DFT results

- a-In-Zn-O (cation ratio In:Zn = 1:5), Zn atom (bonded to 5 O; 3.49 Å from the defect) at an O vacancy (charge +2; the missing O was bonded to 2 In and 2 Zn; nearest metals In at 2.2 Å, Zn at 2.2 Å, In at 2.4 Å, Zn at 2.5 Å and Zn at 3.2 Å): r2SCAN (remark: such values missed their lab check; a learned potential made the glass; the structure isn't a minimum in HSE06) ⁶⁷Zn quadrupole coupling constant (C_Q) 29.9 MHz, quadrupole asymmetry parameter η 0.79
- a-In-Zn-O (cation ratio In:Zn = 1:2), Zn atom (bonded to 4 O; 3.67 Å from the defect) at an O vacancy holding one H (charge +1; as H on metal; the missing O was bonded to 4 Zn; nearest metals Zn at 1.8 Å, Zn at 1.8 Å, Zn at 2.0 Å, Zn at 2.4 Å and Zn at 3.1 Å): r2SCAN (remark: such values missed their lab check; a learned potential made the glass) ⁶⁷Zn quadrupole coupling constant (C_Q) -12.4 MHz, quadrupole asymmetry parameter η 0.84
- amorphous InGaZnO_x (In/Ga/Zn molar ratio 1/3/6), Zn atom (bonded to 4 O; 3.97 Å from the defect) at an O vacancy holding one H (charge -1; as H on metal; the missing O was bonded to 1 Ga and 3 Zn; nearest metals Zn at 1.5 Å, Ga at 1.7 Å, Zn at 2.0 Å, Zn at 2.3 Å and Ga at 3.4 Å): HSE06 on r2SCAN geometries (remark: such values missed their lab check; a learned potential made the glass; metals trap two of the electrons, and in HSE06 such forms are almost never as stable as charge +1) ⁶⁷Zn quadrupole coupling constant (C_Q) 23.8 MHz
- amorphous Ga-Zn oxide (Ga:Zn = 1:5), Zn atom (neighbours O at 1.93, 1.99 and 2.13 Å; H at 1.61 Å; nearest metal Ga at 2.69 Å; 1.61 Å from the defect) at an O vacancy holding one H (charge -1; as H on metal; the missing O was bonded to 1 Ga and 3 Zn; nearest metals Ga at 1.6 Å, Zn at 1.8 Å, Zn at 2.1 Å, Zn at 2.7 Å and Ga at 3.2 Å): r2SCAN (remark: such values missed their lab check; a learned potential made the glass; metals trap two of the electrons, and in HSE06 such forms are almost never as stable as charge +1) ⁶⁷Zn quadrupole coupling constant (C_Q) 21.3 MHz, quadrupole asymmetry parameter η 0.68